First-principles data

Compound & Case & Method & Remark & Calculated energy band gap [eV] \\
\hline
M'-TaDyO₄ & uniaxial [010] strain of -2% & SCAN & not the ground state & 1.36 \\